Simulation summary

Tl₂CdZnF₆ in P4/mmm, +2.4% biaxial strain in the (001) plane, other dimensions held by HSE06 => calculated smallest valence-to-conduction band gap at the same k-point 5.085 eV, strain-induced change in total energy 7.446 meV/atom, average in-plane stress (σ_xx + σ_yy)/2 (tensile > 0) 3.244 GPa
Fe3Cu4Ga in P4/mmm by PBEsol => net magnetization 0.87 μB per atom